First-principles data

formula, space group, theory, remark, ΔHf [eV/atom]
MgLu₂SiO₆, "I4/m, tetragonal", DFT (LDA), doubtful: it includes the strain energy of another functional's geometry, -3.5